Q: What does r2SCAN give for an S atom replacing Si at the coincident-lattice interface between tetragonal MoSi2(110) and the (001) face of TiN (one impurity atom per 1.06 nm², near-coincidence match of 6:12 surface cells, in-plane rotation 1.7°, misfit accommodated by straining TiN 2.7% and -3.8%) (remark: not checked against measurements; an idealized interface, with no sites tried inside the TiN)?
A: The segregation energy from a substitutional site in bulk MoSi2 (negative if bound) (most stable site) is -1.58 eV.